* USnO4 in I41/amd: PBEsol+SOC calculated minimum direct band gap 0.268 eV